{"formula": "OH-terminated amorphous Al2O3 (7.2 OH nm⁻²)", "case": "reaction OH* + tBuCOOH → O2CtBu* + H2O (tBuCOOH = pivalic acid), 1.11 nm² supercell", "xc": "ωB97M-V//r2SCAN+rVV10", "remark": "not checked against measurements; one patch of a glass that a learned potential made; other bonds change too; the slab has a lower form", "ΔE, separated reactants → separated products [eV]": -0.30, "energy of desorption of the volatile product [eV]": 1.09}
{"formula": "reaction Ru(acac)* + O* → Ru* + CH3C(O)2CHC(CH3)O* on Ru(10-11)", "case": "acac: acetylacetonate", "xc": "optB88-vdW//rev-vdW-DF2", "remark": "this method puts whole depositions too far uphill; close to its periodic image, so may depend on the cell's size", "reaction energy relative to isolated adsorbed species, without coadsorbate interactions [eV]": 0.75}